Relaxed structures from a DFT study of Al substituting for Si at the coincidence interface of Pnma NiSi(010) with Ta-terminated WC-type TaN(0001)

They can include metastable forms and reference structures, such as a clean host or a free molecule. Learned potentials proposed many of the starting structures, and made any amorphous part.

A slab (AlN57Ni72Si71Ta76), relaxed in r2SCAN with the first 58 atoms held:
277
Lattice="5.1101 5.5699 0 -15.3303 11.1397 0 0 0 34.4" pbc="T T F"
N -0.074 0.085 13.691
N -1.903 2.437 13.698
N 1.021 2.714 13.693
N -3.801 4.75 13.738
N -0.84 5.051 13.725
N 2.139 5.364 13.677
N 0.242 7.666 13.691
N -10.554 9.184 13.733
N -7.588 9.476 13.725
N -4.634 9.766 13.745
N -12.416 11.509 13.699
N -9.488 11.824 13.68
N -6.497 12.125 13.7
N -11.359 14.149 13.678
N -8.415 14.457 13.674
N -8.675 6.841 13.757
N -5.695 7.109 13.754
N -2.747 7.384 13.77
N -1.7 10.045 13.775
Ta 0.819 4.392 15.137
Ta 1.862 7.042 15.098
Ta -7.904 11.197 15.1
Ta -12.706 13.131 15.128
Ta -9.766 13.466 15.105
Ta -6.839 13.784 15.136
Ta -0.34 1.745 15.156
Ta -2.147 4.115 15.248
Ta 3.726 4.629 15.182
Ta -7.13 6.185 15.24
Ta -4.139 6.348 15.224
Ta -1.116 6.737 15.195
Ta -8.928 8.512 15.241
Ta -5.986 8.781 15.188
Ta -3.072 9.076 15.245
Ta -0.087 9.301 15.15
Ta -13.846 10.562 15.159
Ta -10.824 10.837 15.226
Ta -4.951 11.445 15.183
Si 2.403 5.701 17.246
Ni -6.505 12.171 17.19
Ni 1.123 1.718 17.268
Si -0.159 3.743 17.339
Ni 0.737 7.537 17.307
Si -10.601 8.76 17.346
Si -7.922 10.109 17.319
Si -12.514 11.301 17.301
Si -9.82 14.911 17.269
Ni -1.857 2.303 17.388
Si -2.525 5.937 17.367
Si -5.017 9.732 17.426
Si -2.6 10.581 17.409
Ni -8.991 12.522 17.361
Ni -11.563 13.456 17.361
Si -5.064 4.278 17.529
Ni -9.11 6.964 17.486
Ni -4.237 7.472 17.526
Ni -6.747 7.99 17.485
Ni -1.676 8.162 17.463
Ta -0.317 1.745 6.503
Ta -5.16 3.797 6.535
Ta -2.203 4.093 6.522
Ta 0.757 4.385 6.508
Ta 3.72 4.674 6.5
Ta -7.036 6.136 6.544
Ta -4.082 6.434 6.541
Ta -1.127 6.73 6.529
Ta 1.832 7.024 6.513
Ta -8.913 8.476 6.529
Ta -5.958 8.771 6.54
Ta -3.004 9.069 6.544
Ta -13.758 10.533 6.501
Ta -10.796 10.822 6.509
Ta -7.837 11.113 6.519
Ta -4.88 11.408 6.534
Ta -12.685 13.173 6.5
Ta -9.722 13.462 6.502
Ta -6.761 13.753 6.513
N -0.049 0.083 7.968
N -1.935 2.432 7.981
N 1.026 2.723 7.971
N -3.819 4.775 8.004
N -0.861 5.069 7.99
N 2.1 5.362 7.974
N -8.652 6.82 8.007
N -5.698 7.114 8.014
N -2.743 7.412 8.011
N 0.214 7.707 7.996
N -10.532 9.165 7.986
N -7.575 9.456 7.998
N -4.619 9.752 8.011
N -1.666 10.049 8.014
N -12.418 11.513 7.97
N -9.458 11.803 7.977
N -6.498 12.096 7.99
N -11.344 14.153 7.967
N -8.382 14.444 7.972
Ta -0.329 1.746 9.38
Ta -5.173 3.797 9.414
Ta -2.214 4.091 9.402
Ta 0.746 4.385 9.384
Ta 3.705 4.677 9.376
Ta -7.054 6.139 9.427
Ta -4.097 6.434 9.424
Ta -1.139 6.729 9.409
Ta 1.821 7.023 9.387
Ta -8.934 8.484 9.41
Ta -5.976 8.777 9.42
Ta -3.021 9.071 9.427
Ta -13.776 10.539 9.377
Ta -10.817 10.83 9.387
Ta -7.858 11.123 9.395
Ta -4.899 11.416 9.414
Ta -12.701 13.177 9.376
Ta -9.742 13.469 9.376
Ta -6.782 13.762 9.39
N -0.055 0.083 10.824
N -1.933 2.433 10.835
N 1.021 2.723 10.824
N 2.099 5.359 10.825
N -10.544 9.173 10.845
N -12.426 11.514 10.828
N -9.472 11.806 10.831
N -6.507 12.104 10.843
N -11.352 14.155 10.82
N -8.393 14.45 10.824
N -3.821 4.771 10.866
N -0.863 5.066 10.85
N -8.66 6.827 10.87
N -5.705 7.114 10.878
N -2.748 7.409 10.876
N 0.211 7.704 10.85
N -7.586 9.46 10.856
N -4.627 9.754 10.872
N -1.673 10.048 10.881
Ta -0.326 1.746 12.268
Ta -5.168 3.787 12.303
Ta -2.205 4.087 12.304
Ta 0.754 4.381 12.273
Ta 3.706 4.676 12.266
Ta -7.055 6.138 12.331
Ta -4.094 6.426 12.326
Ta -1.135 6.72 12.303
Ta 1.833 7.02 12.264
Ta -8.935 8.492 12.311
Ta -5.978 8.777 12.313
Ta -3.019 9.065 12.332
Ta -13.778 10.54 12.269
Ta -10.822 10.831 12.289
Ta -7.861 11.127 12.272
Ta -4.901 11.421 12.305
Ta -12.703 13.176 12.261
Ta -9.748 13.473 12.253
Ta -6.784 13.772 12.279
Si -0.546 1.053 18.805
Ni 3.728 4.473 18.804
Si 2.018 2.975 18.876
Ni -14.127 10.655 18.911
Si -7.927 13.86 18.861
Si -3.301 3.029 19.012
Ni -1.588 4.533 19.006
Ni 0.965 5.11 18.955
Si -0.669 6.733 18.993
Ni -11.554 10.013 19.031
Si -10.637 12.144 18.972
Ni -4.056 5.28 19.213
Si -5.768 6.774 19.162
Si -8.232 8.352 19.187
Si -3.16 8.53 19.223
Ni -6.532 10.002 19.182
Si -5.617 12.188 19.241
Ni -1.455 10.082 19.286
Ni -9.001 10.61 19.261
Ni -3.971 10.689 19.324
Ni 1.03 1.654 20.545
Ni -1.581 2.326 20.52
Si 2.674 5.703 20.505
Ni -11.702 13.504 20.529
Si -10.008 14.999 20.547
Si 0.102 3.826 20.599
Si -12.579 11.313 20.614
Ni 0.978 7.249 20.679
Ni -9.127 12.82 20.671
Si -4.968 3.887 20.849
Si -2.41 5.777 20.779
Ni -1.547 7.942 20.825
Si -10.062 9.378 20.776
Si -7.451 11.273 20.841
Ni -6.625 13.471 20.82
Si -7.484 5.745 20.941
Ni -9.185 7.216 20.929
Ni -4.111 7.264 20.9
Ni -6.644 7.919 20.946
Si -4.983 9.441 20.921
Si -0.594 1.069 22.19
Si 1.994 2.923 22.201
Ni 3.661 4.451 22.184
Si -3.119 2.927 22.323
Ni -1.437 4.442 22.335
Ni 1.104 5.112 22.252
Ni -14.222 10.725 22.254
Si -10.796 12.266 22.279
Si -8.265 14.124 22.346
Si -0.566 6.635 22.412
Ni -11.675 10.056 22.358
Ni -9.119 10.726 22.378
Ni -3.989 5.129 22.501
Si -3.114 8.515 22.548
Si -5.693 12.195 22.522
Si -5.676 6.644 22.599
Si -8.225 8.53 22.558
Ni -6.545 10.027 22.593
Ni -1.43 10.024 22.58
Ni -3.993 10.691 22.601
Ni 1.016 1.685 23.892
Ni -1.504 2.316 23.89
Si 0.187 3.83 23.944
Si 2.697 5.632 23.916
Ni -11.799 13.527 23.932
Si -10.124 15.046 23.914
Ni 1.071 7.196 24.001
Si -10.103 9.466 24.037
Si -12.602 11.365 23.966
Ni -9.249 12.88 23.999
Si -2.352 5.709 24.094
Si -7.584 11.363 24.141
Ni -6.683 13.539 24.067
Si -4.893 3.845 24.2
Ni -9.212 7.247 24.175
Ni -4.035 7.222 24.212
Ni -1.464 7.897 24.156
Si -7.504 5.702 24.303
Ni -6.636 7.895 24.286
Si -4.966 9.425 24.287
Si -0.654 1.002 25.483
Ni -14.218 10.764 25.483
Si -2.931 2.834 25.616
Ni -1.324 4.44 25.625
Ni 3.616 4.405 25.598
Ni 1.159 4.993 25.614
Ni -11.685 10.132 25.624
Si -8.308 14.221 25.649
Ni -9.202 10.774 25.666
Si -10.789 12.407 25.675
Si 1.944 2.736 25.803
Si -0.408 6.581 25.777
Si -3.037 8.565 25.798
Si -8.374 8.675 25.765
Ni -6.645 10.108 25.817
Si -5.784 12.28 25.776
Ni -3.888 5.036 25.901
Si -5.607 6.552 25.913
Ni -4.062 10.759 25.907
Ni -1.307 9.995 25.951
Ni 1.414 7.023 27.232
Ni -6.768 7.967 27.156
Ni 0.679 1.374 27.278
Ni -3.98 7.252 27.3
Ni -9.356 7.461 27.31
Ni -1.389 7.805 27.337
Ni -6.864 13.614 27.294
Si 0.051 3.621 27.404
Si -2.242 5.778 27.442
Ni -11.585 13.807 27.353
Si -4.715 3.526 27.489
Si -7.619 6 27.532
Si -10.25 9.533 27.499
Al -12.571 11.372 27.478
Si -7.963 11.53 27.521
Si -10.267 15.844 27.459
Si 2.312 4.765 27.63
Si -5.089 9.271 27.576
Ni -2.407 3.584 27.719
Si -1.516 1.462 27.839
Ni -10.2 11.734 27.787
Ni -2.957 9.507 27.892
Ni -5.828 11.305 27.857
Si -9.176 13.737 27.935

A slab (AlN57Ni72Si71Ta76), relaxed in r2SCAN with the first 58 atoms held:
277
Lattice="5.1101 5.5699 0 -15.3303 11.1397 0 0 0 34.4" pbc="T T F"
N -0.074 0.085 13.691
N -1.903 2.437 13.698
N 1.021 2.714 13.693
N -3.801 4.75 13.738
N -0.84 5.051 13.725
N 2.139 5.364 13.677
N 0.242 7.666 13.691
N -10.554 9.184 13.733
N -7.588 9.476 13.725
N -4.634 9.766 13.745
N -12.416 11.509 13.699
N -9.488 11.824 13.68
N -6.497 12.125 13.7
N -11.359 14.149 13.678
N -8.415 14.457 13.674
N -8.675 6.841 13.757
N -5.695 7.109 13.754
N -2.747 7.384 13.77
N -1.7 10.045 13.775
Ta 0.819 4.392 15.137
Ta 1.862 7.042 15.098
Ta -7.904 11.197 15.1
Ta -12.706 13.131 15.128
Ta -9.766 13.466 15.105
Ta -6.839 13.784 15.136
Ta -0.34 1.745 15.156
Ta -2.147 4.115 15.248
Ta 3.726 4.629 15.182
Ta -7.13 6.185 15.24
Ta -4.139 6.348 15.224
Ta -1.116 6.737 15.195
Ta -8.928 8.512 15.241
Ta -5.986 8.781 15.188
Ta -3.072 9.076 15.245
Ta -0.087 9.301 15.15
Ta -13.846 10.562 15.159
Ta -10.824 10.837 15.226
Ta -4.951 11.445 15.183
Si 2.403 5.701 17.246
Ni -6.505 12.171 17.19
Ni 1.123 1.718 17.268
Si -0.159 3.743 17.339
Ni 0.737 7.537 17.307
Si -10.601 8.76 17.346
Si -7.922 10.109 17.319
Si -12.514 11.301 17.301
Si -9.82 14.911 17.269
Ni -1.857 2.303 17.388
Si -2.525 5.937 17.367
Si -5.017 9.732 17.426
Si -2.6 10.581 17.409
Ni -8.991 12.522 17.361
Ni -11.563 13.456 17.361
Si -5.064 4.278 17.529
Ni -9.11 6.964 17.486
Ni -4.237 7.472 17.526
Ni -6.747 7.99 17.485
Ni -1.676 8.162 17.463
Ta -0.317 1.745 6.504
Ta -5.16 3.797 6.535
Ta -2.203 4.093 6.522
Ta 0.757 4.385 6.508
Ta 3.72 4.674 6.5
Ta -7.036 6.136 6.544
Ta -4.082 6.434 6.542
Ta -1.127 6.73 6.529
Ta 1.832 7.024 6.513
Ta -8.913 8.476 6.529
Ta -5.958 8.771 6.54
Ta -3.004 9.069 6.544
Ta -13.758 10.533 6.501
Ta -10.797 10.822 6.509
Ta -7.837 11.113 6.519
Ta -4.88 11.408 6.534
Ta -12.685 13.173 6.5
Ta -9.722 13.462 6.502
Ta -6.761 13.753 6.514
N -0.049 0.083 7.968
N -1.935 2.432 7.981
N 1.026 2.723 7.971
N -3.819 4.775 8.005
N -0.861 5.069 7.99
N 2.1 5.362 7.974
N -8.652 6.82 8.007
N -5.698 7.114 8.014
N -2.743 7.412 8.011
N 0.214 7.707 7.996
N -10.532 9.165 7.986
N -7.575 9.456 7.998
N -4.619 9.752 8.011
N -1.666 10.049 8.014
N -12.418 11.513 7.97
N -9.458 11.803 7.977
N -6.498 12.096 7.99
N -11.344 14.153 7.967
N -8.382 14.444 7.972
Ta -0.329 1.746 9.38
Ta -5.173 3.797 9.415
Ta -2.214 4.091 9.402
Ta 0.746 4.385 9.384
Ta 3.705 4.677 9.376
Ta -7.054 6.139 9.427
Ta -4.097 6.434 9.424
Ta -1.139 6.729 9.409
Ta 1.821 7.023 9.388
Ta -8.934 8.484 9.41
Ta -5.976 8.777 9.42
Ta -3.021 9.071 9.427
Ta -13.776 10.539 9.378
Ta -10.817 10.83 9.387
Ta -7.858 11.123 9.395
Ta -4.899 11.416 9.414
Ta -12.701 13.177 9.376
Ta -9.742 13.469 9.376
Ta -6.782 13.762 9.39
N -0.055 0.083 10.824
N -1.933 2.433 10.835
N 1.021 2.723 10.825
N 2.099 5.359 10.825
N -10.544 9.173 10.845
N -12.426 11.514 10.828
N -9.472 11.806 10.831
N -6.507 12.104 10.843
N -11.352 14.155 10.82
N -8.393 14.45 10.824
N -3.821 4.771 10.866
N -0.863 5.066 10.85
N -8.66 6.827 10.871
N -5.705 7.114 10.878
N -2.748 7.409 10.876
N 0.211 7.704 10.85
N -7.586 9.46 10.856
N -4.627 9.754 10.873
N -1.673 10.048 10.881
Ta -0.326 1.746 12.269
Ta -5.168 3.787 12.303
Ta -2.205 4.087 12.304
Ta 0.755 4.381 12.273
Ta 3.706 4.676 12.266
Ta -7.055 6.138 12.331
Ta -4.094 6.426 12.326
Ta -1.135 6.72 12.303
Ta 1.833 7.02 12.264
Ta -8.935 8.492 12.311
Ta -5.978 8.777 12.313
Ta -3.019 9.066 12.332
Ta -13.778 10.54 12.269
Ta -10.822 10.831 12.289
Ta -7.861 11.127 12.272
Ta -4.901 11.421 12.305
Ta -12.703 13.176 12.261
Ta -9.748 13.473 12.253
Ta -6.784 13.772 12.279
Si -0.547 1.053 18.805
Ni 3.726 4.474 18.805
Si 2.02 2.973 18.877
Ni -14.129 10.655 18.91
Si -7.927 13.86 18.861
Si -3.3 3.027 19.014
Ni -1.586 4.532 19.007
Ni 0.969 5.108 18.958
Si -0.665 6.732 18.994
Ni -11.554 10.015 19.029
Si -10.638 12.148 18.976
Ni -4.056 5.279 19.213
Si -5.768 6.774 19.162
Si -8.235 8.352 19.188
Si -3.16 8.531 19.222
Ni -6.535 10.003 19.182
Si -5.618 12.189 19.24
Ni -1.455 10.082 19.286
Ni -9.003 10.612 19.258
Ni -3.973 10.69 19.325
Ni 1.031 1.656 20.545
Ni -1.577 2.324 20.52
Si 2.677 5.698 20.515
Ni -11.703 13.506 20.538
Si -10.01 15.003 20.549
Si 0.106 3.826 20.604
Si -12.577 11.315 20.609
Ni 0.982 7.246 20.685
Ni -9.129 12.822 20.679
Si -4.966 3.886 20.848
Si -2.409 5.778 20.776
Ni -1.546 7.942 20.823
Si -10.062 9.381 20.777
Si -7.457 11.274 20.842
Ni -6.627 13.473 20.816
Si -7.486 5.747 20.939
Ni -9.189 7.219 20.932
Ni -4.111 7.264 20.898
Ni -6.649 7.921 20.945
Si -4.987 9.44 20.919
Si -0.59 1.069 22.195
Si 1.991 2.919 22.211
Ni 3.666 4.45 22.198
Ni -14.216 10.732 22.249
Si -3.114 2.925 22.325
Ni -1.437 4.44 22.33
Ni 1.106 5.107 22.265
Si -10.798 12.258 22.277
Si -8.259 14.135 22.341
Si -0.564 6.635 22.411
Ni -11.674 10.059 22.358
Ni -9.123 10.723 22.39
Ni -3.987 5.13 22.496
Si -3.115 8.519 22.543
Si -5.701 12.202 22.524
Si -5.677 6.643 22.593
Si -8.236 8.535 22.561
Ni -6.55 10.028 22.588
Ni -1.429 10.026 22.576
Ni -3.999 10.694 22.594
Ni 1.018 1.677 23.916
Ni -1.502 2.307 23.9
Si 0.176 3.826 23.948
Si 2.704 5.635 23.928
Ni -11.786 13.526 23.914
Si -10.097 15.067 23.931
Ni 1.072 7.2 23.999
Si -12.611 11.344 23.987
Ni -9.229 12.884 23.98
Si -2.348 5.712 24.09
Si -10.136 9.48 24.061
Si -7.581 11.352 24.144
Ni -6.689 13.544 24.09
Si -4.89 3.846 24.193
Ni -9.223 7.246 24.172
Ni -4.035 7.223 24.203
Ni -1.465 7.902 24.152
Si -7.513 5.706 24.292
Ni -6.64 7.897 24.273
Si -4.968 9.425 24.279
Si -0.665 1.005 25.526
Si -2.934 2.84 25.615
Ni -1.326 4.444 25.624
Ni 3.648 4.399 25.587
Ni 1.154 5.01 25.589
Ni -14.216 10.76 25.579
Si -10.749 12.432 25.631
Ni -9.2 10.762 25.669
Si -8.31 14.204 25.663
Si 1.93 2.799 25.766
Si -0.408 6.583 25.771
Si -3.042 8.565 25.791
Si -8.371 8.655 25.762
Ni -6.644 10.091 25.812
Ni -11.717 10.184 25.762
Si -5.787 12.256 25.777
Ni -3.889 5.049 25.891
Si -5.605 6.56 25.898
Ni -1.315 10.003 25.938
Ni -4.061 10.746 25.907
Ni 1.37 7.075 27.239
Ni -6.76 7.963 27.164
Ni 0.725 1.405 27.3
Ni -3.981 7.253 27.298
Ni -9.338 7.402 27.304
Ni -1.391 7.815 27.322
Si -12.568 11.633 27.331
Ni -6.866 13.559 27.303
Ni -11.593 13.754 27.311
Si -2.234 5.794 27.432
Si -4.743 3.567 27.484
Si -0.025 3.659 27.486
Si -7.578 5.981 27.514
Si -10.201 9.453 27.483
Si -5.083 9.268 27.584
Si -8.011 11.498 27.565
Si -10.354 15.851 27.55
Ni -2.45 3.624 27.714
Al 2.289 4.775 27.712
Si -1.528 1.517 27.824
Ni -10.294 11.663 27.755
Ni -2.95 9.502 27.895
Ni -5.866 11.282 27.862
Si -9.231 13.699 27.883

A slab (AlN57Ni72Si71Ta76), relaxed in r2SCAN with the first 58 atoms held:
277
Lattice="5.1101 5.5699 0 -15.3303 11.1397 0 0 0 34.4" pbc="T T F"
N -0.074 0.085 13.691
N -1.903 2.437 13.698
N 1.021 2.714 13.693
N -3.801 4.75 13.738
N -0.84 5.051 13.725
N 2.139 5.364 13.677
N 0.242 7.666 13.691
N -10.554 9.184 13.733
N -7.588 9.476 13.725
N -4.634 9.766 13.745
N -12.416 11.509 13.699
N -9.488 11.824 13.68
N -6.497 12.125 13.7
N -11.359 14.149 13.678
N -8.415 14.457 13.674
N -8.675 6.841 13.757
N -5.695 7.109 13.754
N -2.747 7.384 13.77
N -1.7 10.045 13.775
Ta 0.819 4.392 15.137
Ta 1.862 7.042 15.098
Ta -7.904 11.197 15.1
Ta -12.706 13.131 15.128
Ta -9.766 13.466 15.105
Ta -6.839 13.784 15.136
Ta -0.34 1.745 15.156
Ta -2.147 4.115 15.248
Ta 3.726 4.629 15.182
Ta -7.13 6.185 15.24
Ta -4.139 6.348 15.224
Ta -1.116 6.737 15.195
Ta -8.928 8.512 15.241
Ta -5.986 8.781 15.188
Ta -3.072 9.076 15.245
Ta -0.087 9.301 15.15
Ta -13.846 10.562 15.159
Ta -10.824 10.837 15.226
Ta -4.951 11.445 15.183
Si 2.403 5.701 17.246
Ni -6.505 12.171 17.19
Ni 1.123 1.718 17.268
Si -0.159 3.743 17.339
Ni 0.737 7.537 17.307
Si -10.601 8.76 17.346
Si -7.922 10.109 17.319
Si -12.514 11.301 17.301
Si -9.82 14.911 17.269
Ni -1.857 2.303 17.388
Si -2.525 5.937 17.367
Si -5.017 9.732 17.426
Si -2.6 10.581 17.409
Ni -8.991 12.522 17.361
Ni -11.563 13.456 17.361
Si -5.064 4.278 17.529
Ni -9.11 6.964 17.486
Ni -4.237 7.472 17.526
Ni -6.747 7.99 17.485
Ni -1.676 8.162 17.463
Ta -0.317 1.745 6.504
Ta -5.16 3.797 6.535
Ta -2.203 4.093 6.522
Ta 0.757 4.385 6.508
Ta 3.72 4.674 6.5
Ta -7.036 6.135 6.544
Ta -4.082 6.434 6.542
Ta -1.127 6.73 6.529
Ta 1.832 7.024 6.513
Ta -8.913 8.476 6.529
Ta -5.958 8.771 6.54
Ta -3.004 9.069 6.544
Ta -13.758 10.533 6.501
Ta -10.797 10.822 6.509
Ta -7.837 11.113 6.519
Ta -4.88 11.408 6.535
Ta -12.685 13.173 6.5
Ta -9.722 13.462 6.502
Ta -6.761 13.753 6.514
N -0.048 0.083 7.969
N -1.935 2.432 7.981
N 1.026 2.723 7.971
N -3.819 4.775 8.005
N -0.861 5.069 7.99
N 2.1 5.362 7.974
N -8.652 6.82 8.007
N -5.698 7.114 8.014
N -2.743 7.412 8.011
N 0.214 7.707 7.996
N -10.532 9.165 7.986
N -7.575 9.456 7.999
N -4.619 9.752 8.011
N -1.666 10.049 8.014
N -12.418 11.513 7.971
N -9.458 11.803 7.977
N -6.498 12.096 7.99
N -11.344 14.153 7.967
N -8.382 14.444 7.972
Ta -0.329 1.746 9.38
Ta -5.173 3.797 9.415
Ta -2.214 4.091 9.402
Ta 0.746 4.385 9.385
Ta 3.705 4.677 9.376
Ta -7.054 6.139 9.427
Ta -4.097 6.434 9.424
Ta -1.139 6.729 9.409
Ta 1.821 7.023 9.388
Ta -8.934 8.484 9.41
Ta -5.976 8.777 9.42
Ta -3.021 9.071 9.427
Ta -13.776 10.539 9.378
Ta -10.817 10.83 9.387
Ta -7.858 11.123 9.395
Ta -4.899 11.416 9.414
Ta -12.701 13.177 9.376
Ta -9.742 13.469 9.376
Ta -6.782 13.762 9.39
N -0.055 0.083 10.825
N -1.933 2.433 10.835
N 1.022 2.723 10.825
N 2.099 5.359 10.825
N -10.544 9.173 10.845
N -12.426 11.514 10.828
N -9.472 11.806 10.831
N -6.507 12.104 10.843
N -11.352 14.155 10.82
N -8.392 14.45 10.824
N -3.821 4.771 10.867
N -0.863 5.066 10.851
N -8.66 6.827 10.871
N -5.705 7.114 10.878
N -2.748 7.409 10.877
N 0.211 7.704 10.851
N -7.586 9.46 10.856
N -4.627 9.754 10.873
N -1.673 10.047 10.881
Ta -0.326 1.747 12.269
Ta -5.168 3.787 12.303
Ta -2.205 4.087 12.304
Ta 0.755 4.381 12.273
Ta 3.706 4.676 12.267
Ta -7.055 6.138 12.331
Ta -4.093 6.426 12.326
Ta -1.135 6.72 12.303
Ta 1.833 7.02 12.264
Ta -8.935 8.492 12.311
Ta -5.978 8.777 12.313
Ta -3.019 9.065 12.332
Ta -13.778 10.54 12.27
Ta -10.822 10.831 12.289
Ta -7.861 11.127 12.272
Ta -4.901 11.421 12.305
Ta -12.703 13.176 12.261
Ta -9.748 13.473 12.254
Ta -6.784 13.772 12.279
Si -0.546 1.055 18.809
Ni 3.731 4.474 18.803
Si 2.021 2.977 18.875
Ni 0.963 5.111 18.95
Ni -14.124 10.657 18.907
Si -7.921 13.858 18.859
Si -3.298 3.031 19.012
Ni -1.588 4.534 19.01
Si -0.673 6.734 18.992
Ni -11.55 10.013 19.029
Si -10.631 12.144 18.971
Ni -4.06 5.284 19.21
Si -5.772 6.778 19.165
Si -8.233 8.35 19.192
Si -3.164 8.532 19.222
Ni -6.533 10.003 19.184
Si -5.616 12.192 19.242
Ni -1.46 10.085 19.286
Ni -8.998 10.61 19.261
Ni -3.975 10.69 19.327
Ni 1.036 1.654 20.541
Ni -1.576 2.326 20.528
Si 2.673 5.704 20.503
Ni -11.692 13.505 20.522
Si -9.993 14.999 20.543
Si 0.11 3.828 20.598
Si -12.571 11.316 20.607
Ni 0.973 7.248 20.669
Ni -9.122 12.82 20.677
Si -4.977 3.892 20.844
Si -2.417 5.784 20.774
Ni -1.553 7.946 20.825
Si -10.059 9.382 20.781
Si -7.452 11.273 20.847
Ni -6.624 13.473 20.819
Si -7.49 5.746 20.945
Ni -9.19 7.219 20.94
Ni -4.117 7.267 20.9
Si -4.989 9.444 20.927
Ni -6.65 7.921 20.952
Si -0.585 1.055 22.192
Si 2.009 2.929 22.185
Ni 3.679 4.447 22.165
Ni -14.207 10.728 22.248
Si -3.137 2.938 22.3
Ni -1.441 4.446 22.316
Ni 1.111 5.112 22.258
Si -10.788 12.266 22.275
Si -8.259 14.136 22.348
Si -0.57 6.63 22.405
Ni -11.67 10.06 22.358
Ni -9.12 10.726 22.395
Ni -3.995 5.131 22.498
Si -5.703 12.209 22.537
Si -5.682 6.643 22.6
Si -8.234 8.535 22.571
Si -3.116 8.51 22.552
Ni -6.551 10.033 22.6
Ni -1.436 10.022 22.584
Ni -4.001 10.691 22.607
Ni 1.033 1.678 23.848
Ni -1.53 2.325 23.823
Si 0.182 3.799 23.919
Si 2.726 5.624 23.905
Ni -11.772 13.536 23.898
Ni 1.07 7.183 23.975
Si -12.597 11.354 23.98
Ni -9.233 12.908 23.996
Si -10.112 15.108 23.951
Si -2.346 5.693 24.095
Si -10.135 9.488 24.068
Ni -6.694 13.556 24.106
Si -4.899 3.837 24.189
Ni -9.224 7.249 24.183
Ni -4.034 7.208 24.213
Ni -1.462 7.88 24.166
Si -7.587 11.367 24.15
Si -7.516 5.698 24.307
Ni -6.64 7.887 24.287
Si -4.971 9.416 24.285
Al -0.734 1.127 25.618
Si -2.947 2.856 25.564
Ni -1.301 4.405 25.613
Ni 3.595 4.365 25.601
Ni 1.172 4.953 25.594
Ni -14.192 10.801 25.564
Ni -9.199 10.778 25.675
Si -10.756 12.472 25.658
Si -8.313 14.245 25.676
Si 1.91 2.677 25.768
Si -0.371 6.557 25.782
Si -3.05 8.56 25.792
Si -8.374 8.668 25.766
Ni -6.646 10.096 25.814
Ni -11.7 10.207 25.77
Si -5.792 12.263 25.787
Ni -3.88 5.013 25.905
Si -5.605 6.529 25.901
Ni -1.305 9.972 25.941
Ni -4.07 10.742 25.912
Ni -6.761 7.946 27.148
Ni 1.584 6.969 27.172
Ni -3.983 7.231 27.289
Ni -9.332 7.403 27.302
Ni -1.402 7.784 27.305
Ni -6.866 13.576 27.309
Ni 0.717 1.336 27.429
Si -4.69 3.44 27.449
Si 0.045 3.577 27.407
Si -2.237 5.756 27.428
Si -12.555 11.625 27.361
Ni -11.628 13.786 27.363
Si -7.582 5.963 27.514
Si -10.19 9.462 27.484
Si -10.335 15.849 27.478
Si 2.314 4.753 27.628
Si -5.092 9.256 27.578
Si -8 11.508 27.568
Ni -2.388 3.562 27.706
Ni -10.283 11.678 27.764
Ni -2.959 9.481 27.895
Ni -5.856 11.282 27.865
Si -9.235 13.71 27.886
Si -1.457 1.49 28.17
